First-principles data

crystal & symmetry & system & functional & Seebeck coefficient S at T = 300 K and doping concentration 1e+18 cm⁻³ [μV/K] & Seebeck coefficient S at T = 300 K and doping concentration 1e+19 cm⁻³ [μV/K] & Seebeck coefficient S at T = 300 K and doping concentration 1e+20 cm⁻³ [μV/K] & Seebeck coefficient S at T = 300 K and doping concentration 1e+21 cm⁻³ [μV/K] \\
\hline
AgRhGeS4 & Imma & holes & HSE06 + SOC & 586 & 390 & 212 & 94 \\